Formula; Space group; Functional; Direct-transition absorption onset at α = 1 × 10⁴ cm⁻¹ [eV]; Computed absorption onset relative to the band gap [eV]; Direct-transition absorption onset at α = 10 × 10⁴ cm⁻¹ [eV]; Linear absorption coefficient (direct transitions, 589 nm) [per μm]; Ideal solar conversion efficiency of a 0.5 micron thick PV cell without phonon-assisted absorption [%]
C₁₆H₁₄BrNO₂; P2₁; r²SCAN+rVV10 shifted to the HSE06 gap; 4.74; 0.07; 5.07; 0.00; 0.0
SrBi₂HfO₆; R3; r²SCAN shifted to the HSE06 gap+SOC; 3.54; 0.03; 3.63; 0.00; 1.1